First-principles data

pristine (110) facet of Nb, ordered monolayer of the carboxylic acid C5H10O2 (R-COOH → RCOO* + ½ H2, R = butyl), packing density 3.72 molecules/nm², 2 per supercell; rev-vdW-DF2 (remark: not checked against measurements); work function of the bare surface 4.68 eV
orthorhombic Pca2₁ ZrO2, (011) film, ε_biax = -2%, homogeneous ferroelectric switching, oxygen-crossing path, Pbcm intermediate structure; r2SCAN+rVV10; volume per cation site (TS) 32.53 Å3; calculated bandgap energy (at the transition state) 4.58 eV
otherwise H-terminated Ge(110), reaction C2H4(g) → C2H4* (addition to dangling bonds; one C atom bonds to each site) at two top atoms that face each other across a trough (bare Ge and bare Ge), 1.36 nm² slab cell; r2SCAN+rVV10 (remark: not checked against measurements); binding energy before reaction (negative if bound) -0.55 eV; reaction energy with the separated reactants as the zero of energy, to the product -2.15 eV
gas-phase reaction Ru(OH)F4 + H2O → Ru(OH)2F3 + HF; r2SCAN-D4//ωB97X-D3(BJ) (remark: the same calculation in ωB97M-V missed its lab check on activation energies; the saddle lies below the separated products); H(TS) − H(separated reactants) at 298 K on the quartet path -63.1 kJ mol⁻¹